DFT results

## α-cristobalite SiO2(101) slab bearing 4.9 single silanols (≡Si-OH) per square nanometer of surface, band of the antisymmetric deformation of CH3 bonded to C (12 modes per cell) at the reacting site after the step O-H* + Mo(NtBu)2(NMe2)2 → O-Mo(NtBu)2(NMe2)* + HNMe2, cell area 1.6 nm²
rev-vdW-DF2 results
remark: not checked against measurements; the product may have lower forms
surface-normal component of the infrared intensity per cell: 14 km/mol

## hydrogen-terminated silicon (100)-(2×1) with one hydrogen atom at each end of every dimer, band of the symmetric C-H stretch of CH3 bonded to C (one mode per cell) at the reacting site after the step Si-H* + Si(nPr)(OMe)3 → Si-Si(nPr)(OMe)2* + MeOH, cell area 1.2 nm²
rev-vdW-DF2 results
remark: not checked against measurements; the product may have lower forms
surface-normal component of the infrared intensity per cell: 12 km/mol

## β-Si3N4(0001) with 6.0 NH2/nm² and 6.0 NH/nm², band of the C-H stretch of CH bonded to two C and Hf (8 modes per cell) at the reacting site after the step N-H* + Hf(MeCp)2Me(OMe) → N-Hf(MeCp)2(OMe)* + CH4, cell area 1.5 nm²
r2SCAN+rVV10 results
remark: not checked against measurements; the product may have lower forms
surface-normal component of the infrared intensity per cell: 5.8 km/mol